Q: What does LDA give for a neutral C interstitial in BaMg2PtAu (I4mm) (25-atom cell)?
A: The density of states within about 0.4 eV of the Fermi level is 0.405 states/eV per atom.